formula, symmetry, case, method, remark, result
a-In-Zn-O (cation ratio In:Zn = 1:2), -, metal with a share of the trapped electrons at an O vacancy (charge 0), HSE06 ΔSCF on r²SCAN geometries, not checked against measurements; a learned potential made the glass; some sites may ionize in a larger cell; some sites aren't minima in HSE06; some sites include a lasting rearrangement of the glass, "average In 3d binding energy shift of the 5 In atoms coordinated by 5 O, with respect to the In average in the defect-free film -0.49 eV; site-averaged Zn 2p CLS (23 Zn sites, site BE minus mean Zn BE in the defect-free film) 0.04 eV; Zn 2p XPS binding-energy shift from the element's average in the defect-free film (lowest of 23 sites occupied by Zn) -0.28 eV; highest Zn 2p core-level shift among 23 Zn sites, relative to the mean Zn 2p binding energy of the defect-free film 0.62 eV; dispersion (1 s.d.) of zinc 2p core-level shifts among the 23 such sites occupied by zinc 0.24 eV; average Zn 2p binding energy shift of the 3 Zn atoms coordinated by 2 O, with respect to the Zn average in the defect-free film 0.19 eV"
self-trapped holes (a peroxide at charge +2) in amorphous In-Zn oxide (In:Zn = 5:1), -, -, r2SCAN meta-GGA, "a learned potential made the glass; not checked against measurements, and a related check on crystals missed", std. dev. of the (+2/0) CTL over VBM sites 0.24 eV; SD of ε(+2/0) − E_VBM over sites at the valence band top 0.27 eV
"three-step thermal ALD of Mo on the Mo(110) surface with sequential MoF5, NH3 and H2 exposures", -, "doses: 10 Pa for 2 s then 100 Pa for 10 s then 100 Pa for 10 s, with 5 s purges", a mean-field microkinetic model on RPBE//rev-vdW-DF2 (worse than guessing on published processes), this model missed its lab check; self-limited growth; not yet steady, net per-cycle Mo growth at 300 °C 2.0 atoms/nm²
dissociation of adsorbed CoCl2 into adsorbed CoCl and Cl on Al/Co-terminated CoAl(110) at a preadsorbed Co coverage of 17.6 nm⁻², -, periodic surface cell of 0.91 square nanometres, harmonic transition-state theory on rev-vdW-DF2, "this method missed its lab check on clean surfaces' barriers; an adsorbed state may be short-lived; the barrier may be too high, as the path starts above the reactants' lowest state", "common logarithm of the rate constant of the back reaction in s⁻¹ per site, at 300 °C and unit coverages 8.1"
tetragonal IrO2, P4_2/mnm, "iodine interstitial defect, P_HI = P_H2 = 1 bar, solid solution only, compounds not considered", r2SCAN meta-GGA, "not checked against measurements; the small cell strains the interstitial, raising its energy", log₁₀ solubility of I (I/host atomic ratio) at 100 °C -123.8; log₁₀ solubility of I (I/host atomic ratio) at 400 °C -71.2; log₁₀ solubility of I (I/host atomic ratio) at 800 °C -46.7
vapor-phase Si2H6 addition to MoOCl3 producing Mo(SiH3O)(SiH3)Cl3, -, -, ωB97X-D3(BJ), -, "q_Hirshfeld(Mo) in the first reactant 0.76 e; d(Si–Si) of the reacting bond in the second reactant 2.33 Å; Si-Si Mayer bond order (reacting bond, second reactant) 0.95; Hirshfeld stockholder charge on the Si atom where the second reactant reacts 0.2 e"
"initially bare β-Si3N4(10-10), after replacing 1.5 N per nm² by 3 Br each", -, 1.32 nm² cell, RPBE//r²SCAN+rVV10, "a rebuilt layer, which a real surface needn't reach", "E_vac(modified) − E_vac(unmodified), each relative to the potential deep in the slab -0.07 eV"
"bare Si0.5Ge0.5(100), with buckled dimers (p(2×2))", -, "Si atom (in Cl3Si; bonded to 3 Cl, and to Ge of the surface) of reacted SiCl4 (split into Cl3Si (on Ge) and Cl (on Si)), coverage 0.82 per nm²", PBEsol ΔSCF on r²SCAN+rVV10 geometries, "its lab check passed, but had no case like this; one random arrangement of the alloy; other products may be lower", "Si 2p3/2 BE (vs. E_vac of the adsorbate-free surface, one-point calibration to experiment) 107.08 eV; Si 2p3/2 relative binding energy (substrate line set to zero) 2.79 eV"
protonolysis reaction BCl2NH2(g) + NH3(g) → BCl(NH2)2(g) + HCl(g), -, -, transition-state theory with Eckart tunneling on ωB97M-V//ωB97X-D3(BJ), this method missed its lab check on rates, base-10 logarithm of the limiting high-pressure rate constant k∞ in cm³ molecule⁻¹ s⁻¹ at 100 °C -18.5; base-10 logarithm of the limiting high-pressure rate constant k∞ in cm³ molecule⁻¹ s⁻¹ at 200 °C -17.3; base-10 logarithm of the limiting high-pressure rate constant k∞ in cm³ molecule⁻¹ s⁻¹ at 300 °C -16.6; base-10 logarithm of the limiting high-pressure rate constant k∞ in cm³ molecule⁻¹ s⁻¹ at 400 °C -16.0
amorphous InGaZnO_x (In/Ga/Zn molar ratio 3/2/1), -, "In atom (with a share of the trapped electrons; neighbours O at 2.09, 2.10, 2.22 and 2.22 Å; nearest metal Ga at 2.70 Å; 3.15 Å from the defect) at interstitial H (charge -1; as a hydroxyl; nearest metals Ga at 2.3 Å, In at 2.3 Å, In at 2.6 Å, In at 2.9 Å and Ga at 2.9 Å)", HSE06 ΔSCF on r²SCAN geometries, "not checked against measurements; a learned potential made the glass; it may ionize in a larger cell; metals trap two of the electrons, and in HSE06 such forms are almost never as stable as charge +1; without the cell's charged background, about 0.2 eV higher per unit of positive charge", indium 3d core-level binding energy minus its mean value in the film without defects -0.79 eV
otherwise H-covered Si(001)-2×1, -, "band of the Ge-Si stretch of SiH3 bonded to Ge (one mode per cell) at the reacting site after the step SiH3Cl(g) → SiH3* + Cl* (at the two atoms of one dimer (bare Ge and bare Ge)), 2.4 nm² cell", DFT (PBEsol), not checked against measurements; the product may have lower forms, out-of-plane IR intensity per cell 0.1 km/mol
cubic BN, -, "pair made of a substitutional carbon impurity at the boron site and a boron-site vacancy, charge -1, Cs symmetry, atom: the defect's C, with 4 N as neighbours", RPBE at r²SCAN's lattice, -, Einstein frequency along the stiffest axis (all other atoms fixed) 1018 cm^-1
amorphous InGaZnO_x (In/Ga/Zn molar ratio 10/1/1), -, "O atom (bonded to 2 In and 1 Ga; 3.55 Å from the defect) at an O vacancy holding one H (charge +1; as H on metal; the missing O was bonded to 1 In, 1 Ga and 1 Zn; nearest metals Ga at 1.8 Å, Zn at 2.0 Å, In at 2.2 Å, In at 3.3 Å and In at 3.7 Å)", r2SCAN meta-GGA, "not checked against measurements; a learned potential made the glass; the structure isn't a minimum in HSE06; without the cell's charged background, about 0.2 eV higher per unit of positive charge; with the core hole its sign may differ", O 1s BE shift (initial state only) vs. mean O BE of the defect-free film 0.38 eV; initial-state ΔBE(O 1s) vs. the same atom without the defect 0.23 eV
"α-quartz SiO2(0001) surface bearing 9.7 F/nm², after uptake of 1.4 HF/nm²", -, "reaction HF(g) → HF(surface, split or whole), in-plane supercell area: 1.44 nm2", rev-vdW-DF2//r²SCAN+rVV10, "not checked against measurements; a rebuilt layer, which a real surface needn't reach", mean energy of reaction for building up this coverage from zero -0.45 eV; mean energy change of the reaction on going from 0.7 nm⁻² to this coverage -0.50 eV
gaseous GeH(OH)3, -, name: trihydroxygermane, binary-encounter-Bethe (BEB) theory on Hartree-Fock orbitals with an ωB97M-V threshold, this method missed its lab check, peak total electron-impact ionisation cross-section 8.15 Å²
amorphous InGaZnO_x (In/Ga/Zn molar ratio 2/3/1), -, "O atom (bonded to 1 In, 1 Ga and 2 Zn; 2.91 Å from the defect) at an O vacancy (charge 0; the missing O was bonded to 2 Ga and 1 Zn; nearest metals Ga at 0.9 Å, Ga at 2.0 Å, Zn at 2.2 Å, Zn at 2.9 Å and Ga at 3.2 Å)", HSE06 on r²SCAN geometries, such values missed their lab check; a learned potential made the glass; includes a lasting rearrangement of the glass, ¹⁷O quadrupole coupling C_Q (eQV_zz/h) 2.97 MHz